Q: What does transition-state theory on HSE06-D3(BJ)//r2SCAN+rVV10 give for the reaction O-H* + Ru(EtCp)(dmpd) → O-Ru(EtCp)* + Hdmpd (Ru(EtCp)(dmpd) = (2,4-dimethylpentadienyl)(ethylcyclopentadienyl)ruthenium) at a full inhibitor layer of butylphosphonic acid (bound by BuPO3H2 + OH* → PC4H10O3* + H2O; 3.4 per nm²), less one molecule per cell, on amorphous SiO2 with 4.1 OH per nm² (1.45 nm² cell, gas at 10 Pa) (remark: not checked against measurements; an unconfirmed saddle; one patch of a glass that a learned potential made; the slab has a lower form; with estimated vibrations)?
A: The log10 of the net turnover frequency in s⁻¹ at 150 °C, neglecting competing reactions is -13.3, the log10 of the net turnover frequency in s⁻¹ at 250 °C, neglecting competing reactions is -11.1 and the log10 of the net turnover frequency in s⁻¹ at 350 °C, neglecting competing reactions is -9.6.